Relaxed structures from a DFT study of these cases:
- cleavage on the (10-10) plane of Pd2Si (P-62m); Fe2P-type structure
- the (10-10) surface of Pd2Si (P-62m); Fe2P-type structure, cut between atomic planes 1.49 Å apart, with Pd and Si outermost on one side and Pd on the other

They can include metastable forms, forms that only their symmetry keeps from distorting, and reference structures, such as a clean host or a free molecule. Many lattices were held, and may come from another functional. Learned potentials proposed many of the starting structures, and made any amorphous part.

A slab (18 Pd and 9 Si atoms), relaxed in r2SCAN with the first 7 atoms held:
27
Lattice="3.4977 0 0 0 6.4763 0 0 0 28.1" pbc="T T F"
Si 0 3.238 12.195
Pd 0 5.619 12.579
Si 1.749 0 14.065
Pd 0 1.715 14.065
Pd 1.749 3.929 14.065
Pd 0 5.619 15.55
Si 0 3.238 15.934
Pd 1.749 4.958 6.443
Si 0 0.092 6.709
Pd 0 2.489 6.908
Pd 1.749 0.752 8.369
Si 1.749 3.279 8.377
Pd 0 4.974 8.586
Pd 0 2.365 9.902
Si 0 0.027 10.372
Pd 1.749 4.403 10.736
Pd 1.749 1.259 11.837
Pd 1.749 1.259 16.293
Pd 1.749 4.403 17.394
Si 0 0.027 17.758
Pd 0 2.365 18.228
Pd 0 4.974 19.544
Pd 1.749 0.752 19.761
Si 1.749 3.279 19.753
Pd 0 2.489 21.222
Si 0 0.092 21.421
Pd 1.749 4.958 21.686

A slab (18 Pd and 9 Si atoms), relaxed in r2SCAN with the first 9 atoms held:
27
Lattice="3.4977 0 0 0 6.4763 0 0 0 27.8" pbc="T T F"
Pd 0 5.619 11.859
Si 0 3.238 12.243
Pd 1.749 1.274 12.579
Pd 1.749 4.512 13.775
Si 0 0 14.112
Pd 0 2.381 14.496
Pd 1.749 0.69 15.982
Si 1.749 3.238 15.982
Pd 0 4.953 15.982
Pd 0 2.594 6.345
Si 0 0.21 6.69
Pd 1.749 5.003 6.785
Pd 1.749 1.328 8.168
Si 0 3.282 8.514
Pd 0 5.635 8.899
Si 1.749 0.022 10.371
Pd 0 1.737 10.378
Pd 1.749 3.943 10.357
Pd 0 2.374 17.486
Si 0 6.461 17.843
Pd 1.749 4.509 18.165
Pd 1.749 1.191 19.37
Si 0 3.111 19.775
Pd 0 5.56 20.089
Pd 1.749 3.796 21.267
Si 1.749 6.321 21.513
Pd 0 1.49 21.63

A slab (18 Pd and 9 Si atoms), relaxed in r2SCAN with the first 6 atoms held:
27
Lattice="3.4977 0 0 0 6.4763 0 0 0 29" pbc="T T F"
Pd 1.749 1.274 13.055
Si 0 3.238 13.391
Pd 0 5.619 13.775
Si 1.749 0 15.261
Pd 0 1.715 15.261
Pd 1.749 3.929 15.261
Pd 1.749 0.891 6.544
Pd 1.749 4.714 7.598
Si 0 6.413 7.804
Pd 0 2.4 8.169
Si 1.749 3.22 9.607
Pd 1.749 0.664 9.717
Pd 0 4.929 9.747
Pd 0 2.36 11.121
Si 0 6.469 11.548
Pd 1.749 4.422 11.923
Pd 0 5.618 16.742
Si 0 3.24 17.131
Pd 1.749 1.266 17.475
Pd 1.749 4.508 18.656
Si 0 0 18.987
Pd 0 2.395 19.373
Pd 1.749 0.728 20.878
Si 1.749 3.277 20.913
Pd 0 4.943 20.888
Pd 0 2.45 22.333
Si 0 0.141 22.484

A slab (18 Pd and 9 Si atoms), relaxed in r2SCAN with the first 9 atoms held:
27
Lattice="3.4977 0 0 0 6.4763 0 0 0 27.8" pbc="T T F"
Pd 0 5.619 11.859
Si 0 3.238 12.243
Pd 1.749 1.274 12.579
Pd 1.749 4.512 13.775
Si 0 0 14.112
Pd 0 2.381 14.496
Pd 1.749 0.69 15.982
Si 1.749 3.238 15.982
Pd 0 4.953 15.982
Pd 1.754 5.026 6.567
Si 0.004 0.184 6.714
Pd 0.003 2.676 6.894
Pd 1.753 0.953 8.167
Si 1.748 3.371 8.352
Pd 0.005 5.257 8.835
Pd 0.002 1.698 10.295
Si 1.749 6.429 10.385
Pd 1.75 3.885 10.644
Pd 0 2.382 17.486
Si 0.004 6.469 17.842
Pd 1.747 4.525 18.167
Pd 1.747 1.225 19.383
Si 0.001 3.13 19.775
Pd 3.496 5.585 20.09
Pd 1.748 3.818 21.262
Si 1.747 6.343 21.516
Pd 3.495 1.511 21.64

A slab (36 Pd and 18 Si atoms), relaxed in r2SCAN with the first 18 atoms held:
54
Lattice="6.9954 0 0 3.4977 6.4763 0 0 0 27.8" pbc="T T F"
Pd 3.498 5.619 11.859
Pd 6.996 5.619 11.859
Si 3.498 3.238 12.243
Si 6.996 3.238 12.243
Pd 1.749 1.274 12.579
Pd 5.247 1.274 12.579
Pd 5.247 4.512 13.775
Pd 8.745 4.512 13.775
Si 0 0 14.112
Si 3.498 0 14.112
Pd 3.498 2.381 14.496
Pd 6.996 2.381 14.496
Pd 1.749 0.69 15.982
Pd 5.247 0.69 15.982
Si 1.749 3.238 15.982
Si 5.247 3.238 15.982
Pd 3.498 4.953 15.982
Pd 6.996 4.953 15.982
Pd 5.247 5.026 6.57
Pd 8.745 5.026 6.57
Si 3.498 0.184 6.717
Si 6.996 0.184 6.717
Pd 3.498 2.675 6.898
Pd 6.996 2.675 6.898
Pd 1.749 0.953 8.172
Pd 5.247 0.953 8.172
Si 5.247 3.372 8.355
Si 8.745 3.372 8.355
Pd 3.498 5.254 8.835
Pd 6.996 5.254 8.835
Pd 3.498 1.698 10.296
Pd 6.996 1.698 10.296
Si 5.247 6.43 10.387
Si 8.745 6.43 10.387
Pd 5.247 3.885 10.646
Pd 8.745 3.885 10.646
Pd 3.498 2.38 17.484
Pd 6.996 2.38 17.484
Si 3.498 6.467 17.841
Si 6.996 6.467 17.841
Pd 5.247 4.519 18.166
Pd 8.745 4.519 18.166
Pd 1.749 1.215 19.377
Pd 5.247 1.215 19.377
Si 3.498 3.125 19.773
Si 6.996 3.125 19.773
Pd 3.498 5.578 20.087
Pd 6.996 5.578 20.087
Pd 5.247 3.811 21.26
Pd 8.745 3.811 21.26
Si 5.247 6.337 21.512
Si 8.745 6.337 21.512
Pd 3.498 1.505 21.633
Pd 6.996 1.505 21.633

A slab (36 Pd and 18 Si atoms), relaxed in r2SCAN with the first 18 atoms held:
54
Lattice="6.9954 0 0 3.4977 6.4763 0 0 0 27.8" pbc="T T F"
Pd 3.498 5.619 11.859
Pd 6.995 5.619 11.859
Si 3.498 3.238 12.243
Si 6.995 3.238 12.243
Pd 1.749 1.274 12.579
Pd 5.247 1.274 12.579
Pd 5.247 4.512 13.775
Pd 8.744 4.512 13.775
Si 0 0 14.112
Si 3.498 0 14.112
Pd 3.498 2.381 14.496
Pd 6.995 2.381 14.496
Pd 1.749 0.69 15.982
Pd 5.247 0.69 15.982
Si 1.749 3.238 15.982
Si 5.247 3.238 15.982
Pd 3.498 4.953 15.982
Pd 6.995 4.953 15.982
Pd 5.233 5.027 6.566
Pd 8.757 5.027 6.567
Si 3.498 0.172 6.711
Si 6.995 0.197 6.718
Pd 3.498 2.671 6.882
Pd 6.995 2.683 6.907
Pd 1.756 0.953 8.168
Pd 5.24 0.954 8.168
Si 5.233 3.373 8.353
Si 8.757 3.372 8.352
Pd 6.995 5.246 8.826
Pd 3.498 5.265 8.84
Pd 3.497 1.7 10.296
Pd 6.996 1.695 10.294
Si 5.249 6.431 10.385
Si 8.742 6.43 10.385
Pd 5.247 3.885 10.645
Pd 8.743 3.885 10.644
Pd 3.484 2.382 17.488
Pd 7.009 2.382 17.488
Si 3.528 6.467 17.843
Si 6.966 6.467 17.843
Pd 5.246 4.483 18.17
Pd 8.744 4.571 18.161
Pd 5.247 1.158 19.336
Pd 1.749 1.267 19.42
Si 3.55 3.123 19.779
Si 6.943 3.123 19.779
Pd 3.533 5.577 20.092
Pd 6.96 5.577 20.092
Pd 8.744 3.792 21.211
Pd 5.247 3.831 21.32
Si 8.744 6.286 21.493
Si 5.247 6.388 21.535
Pd 3.554 1.504 21.636
Pd 6.939 1.503 21.636
